First-principles data

## Ca4Al6O12S (I-43m), (110) surface
DFT (r2SCAN) results
specific surface energy: 1.38 J/m2

## Fe3MnSi4 (R3, #146), (10-11) slab
DFT (r2SCAN) results
specific surface energy: 1.95 J/m2

## AuInTe2 (I-42d), (100) surface
r2SCAN+rVV10 results
remark: perhaps lowered by a distortion
specific surface energy: 0.31 J/m2

## Al6Ca5O14 (Cmc21, #36), (1 1 0) slab
DFT (r2SCAN) results
specific surface energy: 1.29 J/m2

## Ga2Sr3O6 (R-3, #148), (10-11) slab
DFT (r2SCAN) results
remark: perhaps lowered by a distortion
specific surface energy: 1.00 J/m2

## FeMo6Ta5 (Immm, #71), (0 1 1) slab
DFT (r2SCAN) results
specific surface energy: 3.08 J/m2

## Cd3LiRbS4 (Cm, #8), (2 0 -1) slab
DFT (r2SCAN) results
specific surface energy: 0.34 J/m2

## InNbHfC (P63mc, #186), (0001) slab
DFT (r2SCAN) results
specific surface energy: 1.92 J/m2

## Zr2Y3N4 (P-3m1, #164), (02-27) slab
DFT (r2SCAN) results
specific surface energy: 1.25 J/m2

## Cu2RbS3 (Cmcm, #63), (1 1 1) slab
DFT (r2SCAN) results
specific surface energy: 0.31 J/m2

## Cu3Ag3P2S8 (P1, #1), (0 1 0) slab
DFT (r2SCAN) results
specific surface energy: 0.21 J/m2

## spinel V2MnO4, (3 1 1) slab
DFT (r2SCAN) results
remark: may be polar
specific surface energy: 1.47 J/m2

## Fe13Ge2 (P-1, #2), (0 2 3) slab
DFT (r2SCAN) results
specific surface energy: 2.17 J/m2

## ScNi4Au (F-43m), (110) surface
DFT (r2SCAN) results
specific surface energy: 2.05 J/m2

## Ni8BaAs4 (I4/m, #87), (1 0 1) slab, nonmagnetic calculation
DFT (r2SCAN) results
specific surface energy: 1.31 J/m2

## double perovskite YBa2SbO6, (1 0 0) slab
DFT (r2SCAN) results
specific surface energy: 1.17 J/m2

## Ti2NbC3 (Pnma), (203) surface
DFT (r2SCAN) results
specific surface energy: 1.63 J/m2

## half-Heusler PdScSb (F-43m, #216), (1 0 0) slab
DFT (r2SCAN) results
remark: may be polar
specific surface energy: 1.32 J/m2

## SnGaNi (F-43m, #216), (1 0 0) slab, nonmagnetic calculation
DFT (r2SCAN) results
specific surface energy: 1.27 J/m2

## Al2MnSi (P63/mmc, #194), (20-23) slab
DFT (r2SCAN) results
specific surface energy: 1.56 J/m2

## ordered W0.25Mo0.75 (Fm-3m, #225), (1 1 0) slab
DFT (r2SCAN) results
specific surface energy: 3.15 J/m2

## Zr2YN3 (P-3m1, #164), (10-12) slab
DFT (r2SCAN) results
specific surface energy: 1.45 J/m2

## Pb3Zr2TiO9 (P3m1), (0001) surface
DFT (r2SCAN) results
specific surface energy: 1.08 J/m2

## Au3Ag2 (P4/m, #83), (1 2 1) slab
DFT (r2SCAN) results
specific surface energy: 0.91 J/m2